r2SCAN+D3(BJ) gives trigonal ordered AlTe0.5Se0.375S0.125 (#156) a unit-cell parameter a of 3.890 Å, a unit-cell parameter c of 33.57 Å, a calculated density of 3.756 g/cc, a ⟨d_NN⟩ of 2.529 Å, a minimum first-shell distance around Te of 2.621 Å and a longest Te bond length in the first coordination shell of 2.622 Å. DFT (PBE) gives orthorhombic Ni2WHf (#47) a volume per atom of 14.6 A^3/atom. HSE06@PBE predicts that monoclinic ordered Sn0.75Ge0.25Se2 (#10) (+1% uniaxial deformation along [100]) (remark: doubtful: the step to a band edge, which was taken from another method's bands, may not hold here) has a computed band gap E_g of 0.55 eV. PET-OMat-S (machine-learned potential) gives AlB2-type TaB2 (P6/mmm) (-0.75% biaxial strain in the (0001) plane) (remark: without LO-TO splitting) a maximum zone-center phonon frequency (no LO-TO splitting) of 801 cm⁻¹. optB88-vdW predicts that monoclinic ordered In0.625Al0.25Ga0.125S (#5) (remark: doubtful: it includes the strain energy of another functional's geometry) has a heat of formation of -0.83 eV atom⁻¹. DFT (PBEsol) gives monoclinic VNb2TaO10 (#6) (-0.5% uniaxial deformation along [100]) a volume per atom of 13.3 A^3/atom. DFT (PBEsol) gives tetragonal ReWO6 (#123) an average DOS within approximately ±0.2 eV of the Fermi level of 0.169 states/eV per atom. PET-MAD-S 1.6 (machine-learned potential) predicts that ZrTiN2 (P-6m2) (+1.5% biaxial strain in the (0001) plane) has an elastic strain energy of 8.582 meV per atom and a mean in-plane stress (negative in compression) of 8.175 GPa.